Simulation summary

- TiCoCu (space group I4mm): TPSS net magnetic moment μ 0.00 μB/atom
- ordered Cd₀.₂₅Hg₀.₇₅S₀.₅Te₀.₅ (space group R3m), -2% [1-100] uniaxial strain: r2SCAN volume per atom 30.5 Å³/atom